Calculated properties

La4Pd2O (I4/mmm)
functional: r²SCAN
nearest-neighbour bond length d(La–O): 2.49 Å
nearest-neighbour bond length d(La–Pd): 2.74 Å

PuThBr₆ (R3̄, #148)
functional: r2SCAN+rVV10
nearest-neighbour bond length d(Th–Br): 2.85 Å
nearest-neighbour bond length d(Pu–Br): 2.99 Å

AgLi₂KI₄ (I4̄2m, #121)
functional: r2SCAN+rVV10
nearest-neighbour bond length d(Ag–I): 2.82 Å
nearest-neighbour bond length d(Li–I): 2.85 Å
nearest-neighbour bond length d(K–I): 3.46 Å

CoKI₃ (P6₃/mmc, #194)
functional: r2SCAN+U+rVV10
nearest-neighbour bond length d(Co–I): 2.81 Å
nearest-neighbour bond length d(K–I): 3.95 Å

LiSrAgGeS4 (I-4)
functional: r²SCAN
nearest-neighbour bond length d(Ge–S): 2.22 Å
nearest-neighbour bond length d(Li–S): 2.45 Å
nearest-neighbour bond length d(Ag–S): 2.59 Å
nearest-neighbour bond length d(Sr–S): 3.16 Å

Cu₆Pd₁₂Ge (R3̄, #148)
functional: r²SCAN
nearest-neighbour bond length d(Pd–Cu): 2.65 Å
nearest-neighbour Pd–Pd distance: 2.66 Å
nearest-neighbour bond length d(Pd–Ge): 2.71 Å

IrLiK₂Cl₆ (P3̄m1, #164)
functional: r2SCAN+rVV10
nearest-neighbour bond length d(Ir–Cl): 2.36 Å
nearest-neighbour bond length d(Li–Cl): 2.50 Å
nearest-neighbour bond length d(K–Cl): 3.30 Å

SnZn₃Ir₂Ca₂ (Cm, #8)
functional: r²SCAN
nearest-neighbour bond length d(Ir–Zn): 2.52 Å
nearest-neighbour bond length d(Ir–Sn): 2.66 Å
nearest-neighbour bond length d(Ca–Ir): 2.92 Å

Zr3Mn (P4/mmm)
functional: r²SCAN
nearest-neighbour bond length d(Zr–Mn): 2.96 Å
nearest-neighbour Zr–Zr distance: 3.17 Å

InHg₂RbTe₄ (I222, #23)
functional: r2SCAN+rVV10
nearest-neighbour bond length d(Hg–Te): 2.66 Å
nearest-neighbour bond length d(In–Te): 2.81 Å
nearest-neighbour bond length d(Rb–Te): 3.79 Å

AuTm₃O₆ (P1̄, #2)
functional: r²SCAN
nearest-neighbour bond length d(Au–O): 1.99 Å
nearest-neighbour bond length d(Tm–O): 2.17 Å

sodium magnesium phosphate (NaMgPO₄) (Pnma, #62)
functional: r²SCAN
nearest-neighbour bond length d(P–O): 1.53 Å
nearest-neighbour bond length d(Mg–O): 2.03 Å
nearest-neighbour bond length d(Na–O): 2.31 Å

C18H14N4 (P-1)
functional: r2SCAN+rVV10
nearest-neighbour bond length d(C–H): 1.08 Å
nearest-neighbour bond length d(C–N): 1.33 Å
nearest-neighbour C–C distance: 1.34 Å

Sr₁₂Ba₁₇ (R3m, #160)
functional: r²SCAN
nearest-neighbour Sr–Sr distance: 4.03 Å
nearest-neighbour bond length d(Ba–Sr): 4.22 Å
nearest-neighbour Ba–Ba distance: 4.28 Å

Zr₂HfO (Pnna, #52)
functional: r²SCAN
nearest-neighbour bond length d(Hf–O): 2.25 Å
nearest-neighbour bond length d(Zr–O): 2.28 Å

K2Mg2SbAs (P4mm)
functional: r2SCAN+rVV10
nearest-neighbour bond length d(Mg–As): 2.75 Å
nearest-neighbour bond length d(Mg–Sb): 2.87 Å
nearest-neighbour bond length d(K–As): 3.53 Å
nearest-neighbour bond length d(K–Sb): 3.54 Å